DFT results

tetragonal Ba9In4H [I4/m] was studied in r2SCAN meta-GGA, where its mean Bader basin volume (Ba) equals 36.3 Å³, its mean Bader basin volume (In) equals 61.7 Å³ and its mean Bader basin volume (H) equals 15.6 Å³.
Within r2SCAN meta-GGA, hexagonal Nb5CuSn3 [P6_3/mcm] is found to have a mean Bader basin volume (Nb) of 16.4 Å³, a mean Bader basin volume (Cu) of 15.1 Å³ and a mean Bader basin volume (Sn) of 22.7 Å³.
monoclinic La4NiIn [P2_1/m] was studied in r2SCAN meta-GGA, where its mean Bader basin volume (La) equals 28.7 Å³, its mean Bader basin volume (Ni) equals 26.0 Å³ and its mean Bader basin volume (In) equals 42.5 Å³.
Within r2SCAN+U, triclinic LiCrV(PO4)2F2 [P1] is found to have a mean Bader basin volume (Li) of 3.1 Å³, a mean Bader basin volume (Cr) of 7.6 Å³, a mean Bader basin volume (V) of 6.8 Å³, a mean Bader basin volume (P) of 2.8 Å³, a mean Bader basin volume (O) of 15.0 Å³ and a mean Bader basin volume (F) of 12.8 Å³.
Ni3Pd4Cu [C2/m] was studied in r2SCAN meta-GGA, where its mean Bader basin volume (Ni) equals 10.9 Å³, its mean Bader basin volume (Pd) equals 15.2 Å³ and its mean Bader basin volume (Cu) equals 10.9 Å³.
Mg2CoZn [Imm2] was studied in r2SCAN meta-GGA, where its mean Bader basin volume (Mg) equals 6.3 Å³, its mean Bader basin volume (Co) equals 26.5 Å³ and its mean Bader basin volume (Zn) equals 24.9 Å³.
orthorhombic Ta7Mo5 [Cmmm] was studied in r2SCAN meta-GGA, where its mean Bader basin volume (Ta) equals 16.7 Å³ and its mean Bader basin volume (Mo) equals 17.2 Å³.
monoclinic Cs2Li2USe4 [C2/m] was studied in r2SCAN+rVV10, where its mean Bader basin volume (Cs) equals 37.8 Å³, its mean Bader basin volume (Li) equals 3.7 Å³, its mean Bader basin volume (U) equals 21.1 Å³ and its mean Bader basin volume (Se) equals 39.4 Å³.
monoclinic NaPu2F9 [Cc] was studied in r2SCAN+U, where its mean Bader basin volume (Na) equals 9.1 Å³, its mean Bader basin volume (Pu) equals 14.2 Å³ and its mean Bader basin volume (F) equals 13.7 Å³.
triclinic CdV2(P2O7)2 [P-1] was studied in r2SCAN+U, where its mean Bader basin volume (Cd) equals 16.0 Å³, its mean Bader basin volume (V) equals 8.0 Å³, its mean Bader basin volume (P) equals 2.8 Å³ and its mean Bader basin volume (O) equals 14.8 Å³.
Within r2SCAN+rVV10, rhombohedral InSnCl3 [R-3] is found to have a mean Bader basin volume (In) of 29.2 Å³, a mean Bader basin volume (Sn) of 27.9 Å³ and a mean Bader basin volume (Cl) of 31.4 Å³.
rhombohedral FrBiTe2 [R-3m] was studied in r2SCAN+rVV10, where its mean Bader basin volume (Fr) equals 44.9 Å³, its mean Bader basin volume (Bi) equals 27.1 Å³ and its mean Bader basin volume (Te) equals 46.5 Å³.
Within r2SCAN meta-GGA, RuRh3Pt12 [P4/mmm] is found to have a mean Bader basin volume (Ru) of 13.1 Å³, a mean Bader basin volume (Rh) of 13.4 Å³ and a mean Bader basin volume (Pt) of 15.5 Å³.
hexagonal LaY2Al6 [P6/mmm] was studied in r2SCAN meta-GGA, where its mean Bader basin volume (La) equals 23.0 Å³, its mean Bader basin volume (Y) equals 17.3 Å³ and its mean Bader basin volume (Al) equals 23.6 Å³.
Ag2Cr3TaS8 [Pmna] was studied in r2SCAN meta-GGA, where its mean Bader basin volume (Ag) equals 20.8 Å³, its mean Bader basin volume (Cr) equals 10.0 Å³, its mean Bader basin volume (Ta) equals 12.0 Å³ and its mean Bader basin volume (S) equals 23.3 Å³.
Within r2SCAN meta-GGA, monoclinic Ba2Pd3Al9 [C2/c] is found to have a mean Bader basin volume (Ba) of 23.9 Å³, a mean Bader basin volume (Pd) of 29.3 Å³ and a mean Bader basin volume (Al) of 14.6 Å³.